Calculated properties

Q: What does PBEsol give for Zn substituting for Ga (site 1 of 3) in Ga3Al5N7As (space group Cm) (1 in 6) (remark: doubtful: the cell isn't fully relaxed)?
A: The energy of substitution is -0.04 eV.

Q: What does LDA give for a neutral vacant Sb site (next to 4 Ga) in InGa$_{5}$As$_{3}$Sb$_{3}$ (space group Pm) (24-atom cell, from the pure elements) (remark: doubtful: it includes the strain energy of another functional's geometry)?
A: The formation energy E$_{f}$ is 2.80 eV.

Q: What does LDA give for a (010) slab of HfSn$_{2}$SiO$_{8}$ (space group Immm) (9.8 Å film) (remark: doubtful: it includes the strain energy of another functional's geometry)?
A: The specific surface energy is 1.22 J m⁻².

Task: estimate the HSE06 result for a neutral Pt vacancy (site 4 of 4) in Nb2Pt9Au (space group P4/mmm) (24-atom cell, from the pure elements) (remark: doubtful: it includes the strain energy of another functional's geometry).
Answer: formation energy E$_{f}$ 1.82 eV